Simulation summary

Compound	Space group	System	Functional	Remark	Result
orthorhombic CaLaGaSi	Amm2	neutral He interstitial, 28-atom supercell	r2SCAN+D3(BJ)-ATM	-	mean density of states in a window of roughly ±0.4 eV centred on E$_F$ 0.437 states/eV per atom
tetragonal Mg$_7$InSn$_2$	I4/mmm	-	hybrid DFT (HSE06)	-	mean density of states in a window of roughly ±0.2 eV centred on E$_F$ 0.177 states/eV per atom
monoclinic W$_4$MoSi$_{10}$	C2/m	-	MACE-MPA-0 (machine-learned potential)	-	formation energy per atom -0.4 eV per atom
orthorhombic La$_2$YNi	Pnma	-	hybrid DFT (HSE06)	doubtful: it includes the strain energy of another functional's geometry	formation energy per atom -0.2 eV per atom
orthorhombic BaIr$_2$Sn$_2$	Fddd	-	MS0	doubtful: it includes the strain energy of another functional's geometry	formation energy per atom -0.4 eV per atom
zircon ScVO$_4$	-	La on the vanadium site, 25% La substitution	r2SCAN+D3(BJ)	-	net spin magnetic moment per cell 2 μ_B; largest local spin magnetic moment μ$_{spin}$ 0.846 μ_B
triclinic Ag$_4$Al$_7$	P1	Li on the Ag site (site 2 of 4), sublattice concentration 1/12	DFT (PBEsol)	-	substitutional energy -0.4 eV
monoclinic AgZnGaSe$_3$	Cm	-	SevenNet-0 (machine-learned potential)	-	frequency of the lowest Γ-point optical mode (negative values denote imaginary frequencies) 35.78 cm-1
A15 V$_3$Au	-	La on the vanadium site, sublattice concentration 1/24	r2SCAN+SOC	-	substitutional energy 2.7 eV
tetragonal OsAl$_2$(001)	I4/mmm	8.3 Å thin film	DFT (PBEsol)	-	WF 3.2 eV
tetragonal LaIr$_2$SnSb	P4/nmm	-	DFT (PBEsol)	without LO-TO splitting	highest optical phonon frequency at Γ 239 cm-1
trigonal La$_3$BiS$_2$(11$\bar{2}$0)	P$\bar{3}$m1	4.3 Å thin film	DFT (r2SCAN)	-	average nearest-neighbour interatomic distance 2.831 angstrom; slab thickness between the outermost nuclei 3.236 angstrom; shortest interatomic distance 2.742 angstrom